Computed values

crystal  symmetry  case  functional  cleaving energy [J m-2]
InS  P63/mmc  sheet, 1 layer  rev-vdW-DF2  0.26